DFT results

rhombohedral zinc fluorotitanate (space group R-3, No. 148)
functional: r²SCAN
average ion-clamped dielectric constant: 2.50
⟨ε<sub>static</sub>⟩: 8.2
mean polar optical phonon energy: 60 meV
⟨ħω_ph⟩: 37 meV

DyCuPb (space group P63mc)
functional: r²SCAN
energy of the highest-frequency phonon mode: 21 meV

triclinic MgTi<sub>4</sub>O<sub>8</sub> (space group P1, No. 1)
functional: r2SCAN+U and HSE06
largest squared electromechanical coupling factor for thickness-shear vibration: 13.6 %
maximum effective transverse piezoelectric coefficient e<sub>31</sub>,f: 1.68 C m⁻²
maximum energy harvesting figure of merit: 16.3 GPa

rhombohedral Rb<sub>3</sub>Sc(OH)<sub>6</sub> (space group R-3c, No. 167), positive charge carriers (holes)
functional: r2SCAN with spin–orbit coupling
remark: The holes are so heavy that they may hop rather than move in bands, which the calculation assumes
max. power factor/τ (T = 300 K): 7.9 ×10¹⁰ W/(m K² s)
max. power factor/τ (T = 600 K): 9.0 ×10¹⁰ W/(m K² s)
max. power factor/τ (T = 900 K): 8.9 ×10¹⁰ W/(m K² s)